At the r2SCAN+rVV10 level, amorphous Al0.87La0.13O1.5 (remark: a learned potential made the glass) shows a Cahill–Pohl κ_min at room temperature of 1.2 W/(m·K), a Cahill–Pohl κ_min in the high-temperature limit of 1.5 W/(m·K), a longitudinal sound velocity of 6.77 km s⁻¹ and a S-wave velocity of 3.67 km s⁻¹.
According to r2SCAN+rVV10, amorphous Sb23Ga17Se60 (remark: a learned potential made the glass; its conductivities tend to be high) has a Cahill–Pohl κ_min at room temperature of 0.31 W/(m·K), a Cahill–Pohl κ_min in the high-temperature limit of 0.31 W/(m·K), a longitudinal sound velocity of 2.53 km s⁻¹ and a S-wave velocity of 1.37 km s⁻¹.